First-principles data

Q: What does HSE06 hybrid DFT give for orthorhombic Cu<sub>2</sub>HgS<sub>4</sub>Sb (space group #42)?
A: The mean density of states in a window of roughly ±0.4 eV centred on E<sub>F</sub> is 0.258 states/eV per atom.

Task: estimate the HSEsol result for the (100) surface of Pd4Ag3Ga (space group I4/mmm) (10.4 Å film).
Answer: mean density of states in a window of roughly ±0.2 eV centred on E<sub>F</sub> 0.197 states/eV per atom